Formula & Symmetry & System & Method & Result \\
\hline
B2 NiAl & - & (001) biaxial strain, ε = -1% & MEAM (force field) & energy relative to the unstrained cell 1.461 meV/atom; mean in-plane stress, positive in tension -2.147 GPa \\
AuSn8Sb & C222 & -1.6% biaxial strain in the (001) plane & PET-OMAD-S (machine-learned potential) & energy relative to the unstrained cell 2.375 meV/atom; mean in-plane stress, positive in tension -0.909 GPa \\
α-MgSO$_4$ & - & +0.8% uniaxial deformation along [010] & PET-OMat-S (machine-learned potential) & energy relative to the unstrained cell 0.273 meV/atom; uniaxial stress, positive in tension 0.928 GPa \\
orthorhombic In$_3$NAs$_2$ & Imm2 & (001) biaxial strain, ε = +1% & PET-OMAD-S+D3(BJ) (machine-learned potential) & energy relative to the unstrained cell 1.183 meV/atom; mean in-plane stress, positive in tension 0.809 GPa \\
orthorhombic ScIn$_2$N$_3$ & Cmc2$_1$ & -1% uniaxial deformation along [001] & PBE & energy relative to the unstrained cell 0.641 meV/atom; uniaxial stress, positive in tension -1.147 GPa \\
monoclinic YScIn$_2$N$_4$ & Cm & (100) biaxial strain, ε = -1% & PET-MAD-S 1.6 (machine-learned potential) & energy relative to the unstrained cell 3.213 meV/atom; mean in-plane stress, positive in tension -4.093 GPa \\
orthorhombic ordered TaAs$_{0.5}$P$_{0.5}$ & Imm2 & (100) biaxial strain, ε = +0.8% & PBEsol & energy relative to the unstrained cell 2.044 meV/atom; mean in-plane stress, positive in tension 2.573 GPa \\
tetragonal MgSn$_5$O$_6$ & P4mm & (001) biaxial strain, ε = +0.75% & CHGNet 0.3.0+D3(BJ) (machine-learned potential) & energy relative to the unstrained cell 0.585 meV/atom; mean in-plane stress, positive in tension 0.812 GPa \\